Computed values

Ba2Ca2BiSbO (I4mm)
functional: r2SCAN+rVV10
vibrational free energy (50 K): 24 meV/atom
vibrational free energy (100 K): 18 meV/atom
vibrational free energy (200 K): -7 meV/atom
vibrational free energy (298 K): -43 meV/atom
vibrational free energy (600 K): -197 meV/atom
vibrational free energy (1000 K): -462 meV/atom

Zr(C2O4)(OH)2 (C2/c)
functional: r²SCAN
vibrational free energy (50 K): 144 meV/atom
vibrational free energy (100 K): 143 meV/atom
vibrational free energy (200 K): 137 meV/atom
vibrational free energy (298 K): 126 meV/atom
vibrational free energy (600 K): 65 meV/atom
vibrational free energy (1000 K): -62 meV/atom